Calculated properties

Formula  Case  Method  Ground-state Bader charge of Rh [e]  Atoms-in-molecules (AIM) charge on Rh with the core vacancy present and its charge counted [e]
clean (111) surface of rhodium  surface Rh atom (bonded to 9 Rh, and to C of the adsorbate; 0.1 Å above the adsorbate-free surface's top heavy atom; one of 2 alike) beside intact adsorbed C2H2, θ = 1.01 nm⁻²  r²SCAN on r²SCAN+rVV10 geometries  0.07  -0.07